Crystal; Space group; Case; Functional; Average volume per atom [Å^3/atom]
Sn3Si3C4Ge2; No. 156; P = 3 GPa; rVV10; 16.9
SrLaRu2Ge2; No. 99; -; OFR2; 22.2